DFT results

Task: estimate the optB88-vdW//rev-vdW-DF2 result for CH₃CH₂I* → CH₃CHI* + H* on Mo(110) precovered with 10.7 CO/nm² (slab area 1.12 × 10⁻¹⁴ cm² per cell) (remark: not checked against measurements; the layer rearranges into a higher form than its reference, and a lower one may exist; an adsorbed state may be short-lived).
Answer: reaction energy with each species adsorbed separately 0.96 eV